Computed values

a barium zirconium selenide(100) slab (Pnma, No. 62) was studied in r²SCAN+rVV10, where its ionization potential equals 6.0 eV.